1. (010) SmCoSi₂ surface (Cmcm, #63), Si-terminated, with Sm beneath: r²SCAN outer atoms move out from slab middle (Si) -0.27 Å
2. (101) BaBiO₂Cl surface (Cmcm, #63), terminated by 0.5 Cl (out of BaBiCl), with O, BaBiCl₀.₅ (out of BaBiCl) and O beneath: r²SCAN outer atoms move out from slab middle (Cl) -0.39 Å
3. (101̄4) NaErSe₂ surface (R3̄m, #166), Se-terminated, with NaEr beneath: r²SCAN outer atoms move out from slab middle (Se) 0.08 Å
4. SrC6 (P63/mmc), (0001) surface, ending in half a plane of Sr over 6 C: r²SCAN outer atoms move out from slab middle (Sr) -0.03 Å